1. Hf at the Σ13 (431) symmetric tilt grain boundary about [-111] in bcc Mo, replacing the least crowded molybdenum atom, one solute atom for every 1.01 nm²: r2SCAN meta-GGA (remark: this method missed its lab check) segregation energy from a substitutional site in bulk Mo (negative if bound) -0.74 eV